DFT results

rev-vdW-DF2 gives an antiparallel bilayer of H-WTe2 on GaS in AbbA AcA stacking (sites lettered from the bottom, anions in capitals, strained to a common lattice) (remark: not checked against measurements; sensitive to the choice of valence shells) an energy relative to AbbA BaB stacking of 72.16 meV per unit cell and an interlayer spacing between the facing atomic planes of 3.941 Å.